First-principles data

| Formula | Space group | Case | Theory | Remark | Result |
|---|---|---|---|---|---|
| WPt3 | No. 139 | at 5 GPa | SG4 | without LO-TO splitting | highest Γ-point phonon frequency 191 cm-1 |
| Zn4SSe2Te | No. 115 | - | r2SCAN | - | harmonic average of the effective mass of holes over crystal directions 0.306 m_e |
| ZrTi2B2 | No. 139 | - | PBEsol | - | volume 12.5 Å³/atom |
| Rb2TlPO4 | No. 44 | on the lattice of K2TlPO4 | PBEsol | - | static ε_r 17.1 |